DFT results

interstitial H near the interface of SiO2 on Si(110), 0.3 Å into the Si from interface 1, bonded to 1 Si at charge +1, bonded to 1 Si at charge -1, Fermi level at the VBM of Si, against H2 molecules by HSE06 (remark: one site in one model; not checked against measurements) => defect formation energy in charge state +1 0.20 eV, defect formation energy in charge state -1 2.07 eV
COOH adsorbed on the (10-15) surface of Ru precovered with 2.4 Me-amd per nm², 1.69 nm² cell, Me-amd: N,N'-dimethylacetamidinate by r²SCAN+rVV10//rev-vdW-DF2 (remark: the same calculation in rev-vdW-DF2 missed its lab check on clean surfaces) => formation energy referenced to gas-phase H2O, CH4 and H2 0.81 eV
SiH3 adsorbed on Mo(110) precovered with 2.3 (Cp) per nm², 1.75 nm² cell by rev-vdW-DF2 (remark: this method missed its lab check on clean surfaces) => E_f (vs. SiH4(g), H2(g)) -2.25 eV
O_i near the SiO2/Si-strained Si0.5Ge0.5(001) interface, 2.4 Å into the amorphous SiO2 from interface 1, bonded to 2 Si at charge 0, bonded to 2 Si at charge -2, Fermi level at the VBM of Si0.5Ge0.5, against O2 molecules by HSE06 (remark: one site in one model; the defect moves or rebonds away from this site; its depth differs with its charge; not checked against measurements) => defect formation energy in charge state -1 1.22 eV
H interstitial near the interface between HfO2/SiO2 and Si0.5Ge0.5(001) strained to Si, 0.6 Å into the amorphous SiO2 from interface 1, the upper (001) face of Si0.5Ge0.5 against SiO2, bonded to 1 Ge + 1 Si at charge +1, bonded to 1 Si at charge -1, Fermi level at the VBM of Si0.5Ge0.5, against H2 molecules by r2SCAN (remark: one site in one model; its rebonding leaves an atom further out short of a bond; not checked against measurements) => defect formation energy in charge state 0 1.08 eV, defect formation energy in charge state -1 1.28 eV
Ni(CO) on the Al/Ni-terminated (110) surface of NiAl at an initial Al(CH3) coverage of 4.3 nm⁻², 0.94 nm² cell by RPBE//rev-vdW-DF2 (remark: the same calculation in rev-vdW-DF2 missed its lab check on clean surfaces) => formation energy w.r.t. Ni(s) + CH4(g) + H2O(g) + H2(g) 0.71 eV, change in adsorption energy relative to the clean surface (positive = weaker binding) -1.40 eV
CHCCHC adsorbed on Rh(100) by RPBE//rev-vdW-DF2 (remark: the same calculation in rev-vdW-DF2 missed its lab check) => E_f (vs. CH4(g), H2(g)) 5.24 eV
Ga substituting for Si near the Si3N4/GaN interfaces on both polar faces, 5.0 Å into the amorphous Si3N4 from interface 2, the N face, (000-1), of GaN against Si3N4, at a site bonded to 4 N, Fermi level at the VBM of GaN, against α-Ga and Si by HISS (remark: one site in one model; a hybrid's energy for a metal is a doubtful reference; not checked against measurements) => defect formation energy in charge state +1 -0.07 eV, defect formation energy in charge state 0 2.16 eV, defect formation energy in charge state -1 4.67 eV
interstitial O defect in the near-interface region of a SiO2/4H-SiC(11-20) stack, 1.1 Å into the 4H-SiC from interface 2, bonded to 2 Si at charge 0, bonded to 2 Si at charge -2, Fermi level at the VBM of 4H-SiC, against O2 molecules by r2SCAN (remark: one site in one model; its rebonding leaves an atom further out short of a bond; not converged with the cell's size; its depth differs with its charge; not checked against measurements) => defect formation energy in charge state -2 3.42 eV
cyclo[CH2CH2CH2CHCHCH] surface species on platinum (111) by RPBE//rev-vdW-DF2 (remark: the same calculation in rev-vdW-DF2 missed its lab check) => E_f (vs. CH4(g), H2(g)) 6.15 eV
missing Si atom close to the HfO2/Si(001) heterointerface, 8.5 Å into the Si from interface 2, the lower (001) face of Si against HfO2, at a site bonded to 4 Si, Fermi level at the VBM of Si, against Si by HISS (remark: one site in one model; a nearby site is lower; a lower state of another sort isn't counted; not checked against measurements) => defect formation energy in charge state +2 4.19 eV, defect formation energy in charge state +1 4.11 eV, defect formation energy in charge state -2 7.01 eV
SiH3SiHSiH3 adsorbate on the Si termination of TiSi(210) (axis convention b < c < a) by RPBE//rev-vdW-DF2 (remark: the same calculation in rev-vdW-DF2 missed its lab check; an adsorbate has partly split) => E_f (vs. SiH4(g), H2(g)) -0.97 eV
NH2NH adsorbed on the Ir(211) surface with 1.6 preadsorbed EtCp ligands per nm², 1.82 nm² cell by rev-vdW-DF2 (remark: this method missed its lab check on clean surfaces) => E_f (vs. NH3(g), H2(g)) 0.32 eV
O interstitial defect in a low-density amorphous InGaZnO4 network (5.53 g cm⁻³), at a site where it rests at charge 0 as a peroxide ion, with O bonded to Ga at 1.87 Å, Zn at 1.95 Å, and O bonded to Zn at 1.96 Å, Zn at 2.19 Å, Fermi level at the conduction band minimum, against ½O2 by HSE06 (relaxed in HSE06) (remark: a learned potential made the glass; not checked against measurements, and a related check on crystals missed; one site in one model; the glass itself moved as HSE06 relaxed it) => formation energy in charge state -1 -0.52 eV, formation energy in charge state -2 -2.04 eV
Ga vacancy near the pseudomorphic Al0.5Ga0.5N/GaN(0001) interface, 4.1 Å into the Al0.5Ga0.5N from interface 1, the Ga face, (0001), of GaN against Al0.5Ga0.5N, at a site bonded to 4 N, Fermi level at the VBM of GaN, against α-Ga by HISS (remark: one site in one model; a broken-symmetry spin state; a hybrid's energy for a metal is a doubtful reference; not checked against measurements) => defect formation energy in charge state +1 6.68 eV
SiIOC(CH3)(CHC(CH3)(O)) adsorbed on Sc/Si-terminated ScSi(010) (axes c < a < b) by RPBE//rev-vdW-DF2 (remark: the same calculation in rev-vdW-DF2 missed its lab check; some starts fell apart, so it may be short-lived) => formation energy relative to CH4(g), H2O(g), SiH4(g), HI(g) and H2(g) 3.55 eV
SiH2I adsorbed on Ru/Si-terminated CsCl-type RuSi(110) precovered with 7.2 Cl per nm², 0.97 nm² cell by r²SCAN+rVV10//rev-vdW-DF2 (remark: the same calculation in rev-vdW-DF2 missed its lab check on clean surfaces; the surface itself rearranges; the layer rearranges into a higher form than its reference, and a lower one may exist) => formation energy referenced to gas-phase SiH4, HI and H2 -1.54 eV, change in adsorption energy relative to the clean surface (positive = weaker binding) 0.88 eV
SiH3 adsorbed on Si-terminated NiSi2(111) precovered with 7.8 Cl per nm², 1.15 nm² cell by RPBE//rev-vdW-DF2 (remark: the same calculation in rev-vdW-DF2 missed its lab check on clean surfaces; the surface itself rearranges; the layer rearranges into a higher form than its reference, and a lower one may exist) => E_f (vs. SiH4(g), H2(g)) 1.76 eV, change in adsorption energy relative to the clean surface (positive = weaker binding) 2.05 eV
adsorbed CH3CH2C on Si-terminated Mo5Si3(110) by r²SCAN+rVV10//rev-vdW-DF2 (remark: the same calculation in rev-vdW-DF2 missed its lab check) => E_f (vs. CH4(g), H2(g)) 2.14 eV
single F-for-O substitution in an amorphous oxide with cation composition In:Ga:Zn = 2:1:2, at an O site originally bonded to Zn at 2.00 Å, Zn at 2.10 Å, In at 2.15 Å, In at 2.18 Å, Fermi level at the conduction band minimum, against ½F2 and ½O2 by HSE06 (relaxed in HSE06) (remark: a learned potential made the glass; not checked against measurements; one site in one model; includes a lasting rearrangement of the glass) => formation energy in charge state -1 1.71 eV
H adatom on Si-terminated IrSi(011) (axes b < a < c) at an Si precoverage of 7.6 nm⁻², 1.57 nm² cell by RPBE//rev-vdW-DF2 (remark: the same calculation in rev-vdW-DF2 missed its lab check on clean surfaces) => E_form (ref. H2(g)) -0.43 eV, change in adsorption energy relative to the clean surface (positive = weaker binding) -0.20 eV
a-In-Sn-Zn-O (In:Sn:Zn = 1:1:1) containing an H_i defect, mean over sites, Fermi level at the conduction band minimum, against ½H2 by HSE06 (remark: a learned potential made the glass; not checked against measurements) => formation energy in charge state +1 -1.03 eV, formation energy E_form at net charge -1, using only hydride-type structures at net charge -1 1.45 eV
AlCpI adsorbed on Al/Cu-terminated θ-CuAl2(101) by rev-vdW-DF2 (remark: this method missed its lab check; some starts fell apart, so it may be short-lived) => formation energy w.r.t. Al(s) + CH4(g) + HI(g) + H2(g) 3.68 eV
SiHCl2 adsorbed on Si-terminated tetragonal MoSi2(112) precovered with 3.6 (Cp) per nm², 1.65 nm² cell by rev-vdW-DF2 (remark: this method missed its lab check on clean surfaces; the layer rearranges into a higher form than its reference, and a lower one may exist; the search may have missed a lower arrangement of the layer) => formation energy referenced to gas-phase HCl, SiH4 and H2 -1.55 eV
O vacancy near the a-Al2O3/monolayer-WSe2 interface, 2.1 Å into the amorphous Al2O3 from interface 2, at a site bonded to 3 Al, Fermi level at the VBM of monolayer WSe2, against O2 molecules by HISS (remark: one site in one model; not converged with the cell's size; a lower structure may be missing; not checked against measurements) => defect formation energy in charge state +2 6.75 eV
cyclo[C(CH3)(NCH3)N(CH3)Si] surface species on cobalt (0001) by RPBE//rev-vdW-DF2 (remark: the same calculation in rev-vdW-DF2 missed its lab check) => ΔE_f [CH4(g)/NH3(g)/SiH4(g)/H2(g) reference] 5.80 eV
a-In-Ga-Zn-O (In:Ga:Zn = 10:1:1) containing an Cl_i defect, at a site where it rests at charge -1 as a chloride ion, with Cl bonded to In at 2.64 Å, In at 2.72 Å, In at 2.94 Å, Fermi level at the conduction band minimum, against ½Cl2 by r2SCAN (remark: a learned potential made the glass; not checked against measurements; one site in one model; includes a lasting rearrangement of the glass) => formation energy in charge state -1 -0.76 eV
CH adsorbed on silicon-terminated TaSi2(10-12) after deposition of 7.9 at./nm² of silicon, 1.53 nm² cell by optB88-vdW//rev-vdW-DF2 (remark: the same calculation in rev-vdW-DF2 missed its lab check on clean surfaces) => E_f (vs. CH4(g), H2(g)) 0.92 eV, change in adsorption energy relative to the clean surface (positive = weaker binding) 0.23 eV
a Si vacancy near the interface of HfO2/SiO2 on Si(110), 6.5 Å into the Si from interface 1, the upper (110) face of Si against SiO2, at a site bonded to 4 Si, Fermi level at the VBM of Si, against Si by HSE06 (remark: one site in one model; a nearby site is lower; a lower state of another sort isn't counted; not checked against measurements) => defect formation energy in charge state +2 3.66 eV, defect formation energy in charge state +1 3.46 eV, defect formation energy in charge state -1 4.34 eV
interstitial H near the Si2N2O/Si(001) interface, 1.3 Å into the Si from interface 2, bonded to 2 Si at charge +1, bonded to 1 Si at charge -1, Fermi level at the VBM of Si, against H2 molecules by r2SCAN (remark: one site in one model; not checked against measurements) => defect formation energy in charge state +1 0.42 eV, defect formation energy in charge state 0 1.01 eV, defect formation energy in charge state -1 1.71 eV
near-interfacial O_i defect in an a-HfO2/a-InGaZn4O7 stack, 1.6 Å into the amorphous HfO2 from interface 2, bonded to 1 O at charge +2, bonded to 1 Hf + 1 In + 2 Zn at charge -2, Fermi level at the VBM of amorphous InGaZn4O7, against O2 molecules by r2SCAN (remark: one site in one model; its depth differs with its charge; not checked against measurements) => defect formation energy in charge state +1 -0.23 eV
CN on the Al/Co-terminated (110) surface of CoAl at an initial I coverage of 3.3 atoms nm⁻², 0.91 nm² cell by r²SCAN+rVV10//rev-vdW-DF2 (remark: the same calculation in rev-vdW-DF2 missed its lab check on clean surfaces; the slab's lower magnetic state isn't used) => formation energy referenced to gas-phase CH4, NH3 and H2 1.50 eV, change in adsorption energy relative to the clean surface (positive = weaker binding) -0.23 eV